With r2SCAN+rVV10 and r2SCAN, we obtain for monoclinic Pb2PdCl6 in P2_1/c, monoclinic a ν of the strongest IR band of 149 cm^-1, an intensity of the strongest infrared line of 202 km/mol, a total infrared intensity of 1611 km/mol and a highest infrared-active longitudinal optical mode frequency of 332 cm^-1.

Calculations on trigonal dysprosium oxysulfide (Dy2O2S) in P-3m1, trigonal with r2SCAN meta-GGA yield a ν of the strongest IR band of 379 cm^-1, an intensity of the strongest infrared line of 1739 km/mol, a total infrared intensity of 3567 km/mol and a highest infrared-active longitudinal optical mode frequency of 560 cm^-1.

With r2SCAN meta-GGA, we obtain for hexagonal Sm3AgSiS7 in P6_3, hexagonal a ν of the strongest IR band of 494 cm^-1, an intensity of the strongest infrared line of 1003 km/mol, a total infrared intensity of 5277 km/mol and a highest infrared-active longitudinal optical mode frequency of 569 cm^-1.

Calculations on YOF in Pnma with r2SCAN meta-GGA yield a ν of the strongest IR band of 389 cm^-1, an intensity of the strongest infrared line of 604 km/mol, a total infrared intensity of 1740 km/mol and a highest infrared-active longitudinal optical mode frequency of 635 cm^-1.

Calculations on triclinic CdC2O2N2H6I2 in P-1, triclinic with r2SCAN+rVV10 and r2SCAN yield a ν of the strongest IR band of 3332 cm^-1, an intensity of the strongest infrared line of 2061 km/mol, a total infrared intensity of 7649 km/mol and a highest infrared-active longitudinal optical mode frequency of 3583 cm^-1.

With r2SCAN meta-GGA, we obtain for CaAgScF6 in P42nm a ν of the strongest IR band of 432 cm^-1, an intensity of the strongest infrared line of 1349 km/mol, a total infrared intensity of 2946 km/mol and a highest infrared-active longitudinal optical mode frequency of 564 cm^-1.

Calculations on orthorhombic LiCaN in Pnma, orthorhombic with r2SCAN meta-GGA yield a ν of the strongest IR band of 424 cm^-1, an intensity of the strongest infrared line of 576 km/mol, a total infrared intensity of 2190 km/mol and a highest infrared-active longitudinal optical mode frequency of 591 cm^-1.

With r2SCAN meta-GGA, we obtain for rhombohedral Sr7CaPt2O12 in R32, rhombohedral a ν of the strongest IR band of 473 cm^-1, an intensity of the strongest infrared line of 2912 km/mol, a total infrared intensity of 12403 km/mol and a highest infrared-active longitudinal optical mode frequency of 597 cm^-1.

Calculations on Zn2NCl in Pna21 with r2SCAN meta-GGA yield a ν of the strongest IR band of 726 cm^-1, an intensity of the strongest infrared line of 324 km/mol, a total infrared intensity of 1382 km/mol and a highest infrared-active longitudinal optical mode frequency of 765 cm^-1.

With r2SCAN+rVV10 and r2SCAN, we obtain for olivine-type Ca2SiSe4 a ν of the strongest IR band of 436 cm^-1, an intensity of the strongest infrared line of 369 km/mol, a total infrared intensity of 2081 km/mol and a highest infrared-active longitudinal optical mode frequency of 462 cm^-1.

With r2SCAN+rVV10 and r2SCAN, we obtain for C4H4O4N2 in P21/c a ν of the strongest IR band of 1345 cm^-1, an intensity of the strongest infrared line of 1122 km/mol, a total infrared intensity of 4262 km/mol and a highest infrared-active longitudinal optical mode frequency of 3229 cm^-1.

With r2SCAN meta-GGA, we obtain for monoclinic K4Na2TeO6 in P2_1/c, monoclinic a ν of the strongest IR band of 529 cm^-1, an intensity of the strongest infrared line of 660 km/mol, a total infrared intensity of 5149 km/mol and a highest infrared-active longitudinal optical mode frequency of 630 cm^-1.

Calculations on Sr2SnSe3F2 in Pnma with r2SCAN meta-GGA yield a ν of the strongest IR band of 232 cm^-1, an intensity of the strongest infrared line of 693 km/mol, a total infrared intensity of 2041 km/mol and a highest infrared-active longitudinal optical mode frequency of 341 cm^-1.

Calculations on 6H-Ba3NiRu2O9 with r2SCAN+U and PBEsol+U yield a ν of the strongest IR band of 630 cm^-1, an intensity of the strongest infrared line of 3808 km/mol, a total infrared intensity of 12956 km/mol and a highest infrared-active longitudinal optical mode frequency of 708 cm^-1.

With r2SCAN meta-GGA, we obtain for half-Heusler TiPtGe in F-43m a ν of the strongest IR band of 248 cm^-1, an intensity of the strongest infrared line of 605 km/mol, a total infrared intensity of 831 km/mol and a highest infrared-active longitudinal optical mode frequency of 272 cm^-1.

Calculations on CaNbF6 in C2/m with r2SCAN and HSE06 yield a ν of the strongest IR band of 523 cm^-1, an intensity of the strongest infrared line of 799 km/mol, a total infrared intensity of 3057 km/mol and a highest infrared-active longitudinal optical mode frequency of 656 cm^-1.

With r2SCAN+rVV10 and r2SCAN, we obtain for triclinic zinc hexafluoroarsenate (Zn(AsF6)2) in P-1, triclinic a ν of the strongest IR band of 601 cm^-1, an intensity of the strongest infrared line of 440 km/mol, a total infrared intensity of 3321 km/mol and a highest infrared-active longitudinal optical mode frequency of 790 cm^-1.

With r2SCAN+rVV10 and r2SCAN, we obtain for triclinic AsS2 in P-1, triclinic a ν of the strongest IR band of 228 cm^-1, an intensity of the strongest infrared line of 410 km/mol, a total infrared intensity of 1188 km/mol and a highest infrared-active longitudinal optical mode frequency of 398 cm^-1.

Calculations on trigonal Sn2TeS6 in P-31m, trigonal with r2SCAN+rVV10 and r2SCAN yield a ν of the strongest IR band of 130 cm^-1, an intensity of the strongest infrared line of 3339 km/mol, a total infrared intensity of 5924 km/mol and a highest infrared-active longitudinal optical mode frequency of 346 cm^-1.

Calculations on Na3Ca3GaP4 in P63mc with r2SCAN meta-GGA yield a ν of the strongest IR band of 205 cm^-1, an intensity of the strongest infrared line of 1387 km/mol, a total infrared intensity of 4841 km/mol and a highest infrared-active longitudinal optical mode frequency of 359 cm^-1.

With r2SCAN meta-GGA, we obtain for monoclinic PZT 60/40 (Pb5Zr3Ti2O15) in Cm, monoclinic a ν of the strongest IR band of 263 cm^-1, an intensity of the strongest infrared line of 4749 km/mol, a total infrared intensity of 38204 km/mol and a highest infrared-active longitudinal optical mode frequency of 804 cm^-1.

With r2SCAN meta-GGA, we obtain for hexagonal La3ZnAlS7 in P6_3, hexagonal a ν of the strongest IR band of 229 cm^-1, an intensity of the strongest infrared line of 1565 km/mol, a total infrared intensity of 5719 km/mol and a highest infrared-active longitudinal optical mode frequency of 486 cm^-1.

Calculations on rhombohedral HgCd4Se5 in R3m, rhombohedral with r2SCAN+rVV10 and r2SCAN yield a ν of the strongest IR band of 168 cm^-1, an intensity of the strongest infrared line of 675 km/mol, a total infrared intensity of 1729 km/mol and a highest infrared-active longitudinal optical mode frequency of 202 cm^-1.

Calculations on tetragonal CsMnSb in P4/nmm, tetragonal with r2SCAN+rVV10 and PBEsol+U yield a ν of the strongest IR band of 168 cm^-1, an intensity of the strongest infrared line of 244 km/mol, a total infrared intensity of 303 km/mol and a highest infrared-active longitudinal optical mode frequency of 192 cm^-1.

With r2SCAN+rVV10 and r2SCAN, we obtain for orthorhombic BaGa2Te2Se2 in Cccm, orthorhombic a ν of the strongest IR band of 202 cm^-1, an intensity of the strongest infrared line of 576 km/mol, a total infrared intensity of 1297 km/mol and a highest infrared-active longitudinal optical mode frequency of 259 cm^-1.

Calculations on double perovskite Eu2HoTaO6 with r2SCAN and HSE06 yield a ν of the strongest IR band of 258 cm^-1, an intensity of the strongest infrared line of 1786 km/mol, a total infrared intensity of 10703 km/mol and a highest infrared-active longitudinal optical mode frequency of 676 cm^-1.

With r2SCAN+rVV10 and r2SCAN, we obtain for monoclinic C6H6CaCl2N2O in Pc, monoclinic a ν of the strongest IR band of 3509 cm^-1, an intensity of the strongest infrared line of 847 km/mol, a total infrared intensity of 5034 km/mol and a highest infrared-active longitudinal optical mode frequency of 3519 cm^-1.

Calculations on trigonal CaMnTeO6 in P312, trigonal with r2SCAN+U and HSE06 yield a ν of the strongest IR band of 486 cm^-1, an intensity of the strongest infrared line of 3041 km/mol, a total infrared intensity of 6551 km/mol and a highest infrared-active longitudinal optical mode frequency of 740 cm^-1.

With r2SCAN meta-GGA, we obtain for rhombohedral Ta2Ru3Sn2 in R3m, rhombohedral a ν of the strongest IR band of 186 cm^-1, an intensity of the strongest infrared line of 1073 km/mol, a total infrared intensity of 5868 km/mol and a highest infrared-active longitudinal optical mode frequency of 279 cm^-1.

With PBEsol+U, we obtain for Sr2Cu3O5 in Cmmm a ν of the strongest IR band of 512 cm^-1, an intensity of the strongest infrared line of 1605 km/mol, a total infrared intensity of 5751 km/mol and a highest infrared-active longitudinal optical mode frequency of 628 cm^-1.

Calculations on rhombohedral bismuth indate (BiInO3) in R3c, rhombohedral with r2SCAN meta-GGA yield a ν of the strongest IR band of 239 cm^-1, an intensity of the strongest infrared line of 1836 km/mol, a total infrared intensity of 4668 km/mol and a highest infrared-active longitudinal optical mode frequency of 584 cm^-1.

Calculations on Sr2Cu(HSeO3)2(SeO3)2 in P-1 with r2SCAN and HSE06 yield a ν of the strongest IR band of 3385 cm^-1, an intensity of the strongest infrared line of 3091 km/mol, a total infrared intensity of 11883 km/mol and a highest infrared-active longitudinal optical mode frequency of 3411 cm^-1.